r2SCAN with HSE06 band edges gives W_Hf in ordered Hf0.5Zr0.5O2 in P21 (chemically ordered alloy) (remark: spin-orbit coupling matters here, and is left out; less sure for a partly filled d or f shell; a charge may not be stable; the host's gap may be too narrow) an acceptor ionization energy (0/1-) of 4.65 eV, a trap depth Ec − Et (0/1-) of 1.06 eV, a trap level Et − Ev (1-/2-) of 4.79 eV, a trap depth Ec − Et (1-/2-) of 0.92 eV, a trap level Et − Ev (2-/3-) of 4.92 eV and a trap depth Ec − Et (2-/3-) of 0.79 eV.
r2SCAN+rVV10 + spin-orbit coupling predicts that Na on W's site in free-standing monolayer 2H-WSe2 (remark: such values missed their lab check) has a trap level Et − Ev (1+/0) of -0.23 eV, a donor ionization energy (1+/0) of 1.64 eV, an ε(+1/0) vs. vacuum of -5.31 eV, an acceptor ionization energy (0/1-) of 0.65 eV, a trap depth Ec − Et (0/1-) of 0.76 eV and an ε(0/-1) vs. vacuum of -4.44 eV.